Calculated properties

- AlGa₂P₃ (P3m1, No. 156), (0001)-plane biaxial strain: +2%: r2SCAN calculated smallest direct gap 1.917 eV
- SnZnCuLiS₂Se₂ (P1, No. 1): LDA (remark: doubtful: it includes the strain energy of another functional's geometry) energy of mixing from Cu2ZnSnS2Se2 and Li2ZnSnS2Se2 in the C2 structure 1.622 meV/atom
- AgLaSrGe (F4̄3m, No. 216): HSE06 (remark: doubtful) density of states within about 0.2 eV of the Fermi level 0.391 states/eV per atom, mean Fermi velocity 3.614 10⁵ m/s
- CuCo₂Hf (P4/mmm, No. 123), same cell size and shape as HfRh₂Cu: r2SCAN density of states within about 0.2 eV of the Fermi level 0.509 states/eV per atom, mean Fermi velocity 2.816 10⁵ m/s, largest spin moment on one atom 0.895 μB
- monoclinic tungsten(VI) oxide (P2₁/c, No. 14), uniaxially strained by -1% along [100]: PBEsol energy relative to the unstrained cell -0.046 meV/atom, uniaxial stress, positive in tension -0.020 GPa
- Mo2RuNi (I4/mmm): r2SCAN phonon-limited resistivity at 300 K 10 μΩ cm
- monoclinic silver carbonate, (010)-plane biaxial strain: -1.5%: PBEsol (remark: without LO-TO splitting) highest zone-center phonon frequency 1496 cm-1
- InGa2As2Sb (P3m1): PET-OMat-S (machine-learned potential) formation energy -0.2 eV/atom